Computed values

We ran PET-OMat-S (machine-learned potential) on the (110) facet of tetragonal Zr2Ti2VN5 (zirconium titanium vanadium nitride) (No. 107) (6.5 Å film) and found that its specific surface energy is 0.97 J m-2.
We ran r²SCAN+D3(BJ) on the (100) facet of tetragonal CaPdAgSi2 (calcium palladium silver silicide) (No. 119) (4.2 Å film) and found that its specific surface energy is 1.31 J m-2.
When the (100) facet of orthorhombic MgZnSe2 (magnesium zinc selenide) (No. 31) (8.2 Å film) is calculated with vdW-DF-cx, the specific surface energy is 0.59 J m-2.
We ran r²SCAN+SOC on the (0001) facet of hexagonal Ba3MnN3 (barium manganese nitride) (No. 176) (5.4 Å film) and found that its specific surface energy is 0.49 J m-2.